DFT results

In the lab, HfSi2 (Cmcm) shows a work function of 4.51 eV (298 K). PBEsol gives a ZrSi2-type HfSi₂(1 3 1) slab a work function Φ of 4.4 eV.
r2SCAN gives an YZr₂Sn(2 1 0) slab (space group Fm3̄m, #225) a work function Φ of 3.1 eV.
r2SCAN predicts that a Pr₃AsSe₂(011̄2) slab (space group P3̄m1, #164) has a work function Φ of 2.8 eV.
r2SCAN gives a Mn₂Fe₅Al(112̄0) slab (space group R3̄m, #166) a work function Φ of 4.4 eV.
PBEsol gives a Ca₃Ni₄Si₄(1 0 1) slab (space group Immm, #71) (no spin) a work function Φ of 2.8 eV.
r2SCAN gives a Mo₃Si₄(1 1 0) slab (space group I4/mmm, #139) a work function Φ of 4.3 eV.
r²SCAN+rVV10 gives a Sc₅Sb₄S(3 1 0) slab (space group I4/m, #87) a work function Φ of 4.0 eV.
r2SCAN gives a SmNbB₄(1 1 0) slab (space group Cmmm, #65) a work function Φ of 4.0 eV.
r2SCAN predicts that the (201) surface of AlTi2O5 (space group C2/m) has a work function Φ of 3.5 eV.
r2SCAN gives the (011) surface of Nb2CuSi2 (space group Immm) a work function Φ of 4.5 eV.
r2SCAN predicts that a Sc₂SbSe(1 0 1) slab (space group Pmmn, #59) has a work function Φ of 4.2 eV.
r²SCAN+rVV10 predicts that the (210) surface of Ti4MoTe4 (space group I4/m) has a work function Φ of 3.8 eV.